DFT results

compound, case, theory, remark, log10 of the reactive uptake coefficient at 250 °C
bare TiN(100), "reaction Ru(EtCp)(NC4H4) → C11H12NRu* + H* (by C-H scission, on the surface's metal atoms; Ru(EtCp)(NC4H4) = (ethylcyclopentadienyl)(pyrrolyl)ruthenium) at a full inhibitor layer of acetylacetone (enol) (bound by Hacac → C5H7O2* + ½ H2; 3.4 per nm²), 1.78 nm² cell, gas at 10 Pa", transition-state theory on optB88-vdW//r²SCAN+rVV10, "not checked against measurements; from a constrained structure, not a true saddle; with estimated vibrations", -45.9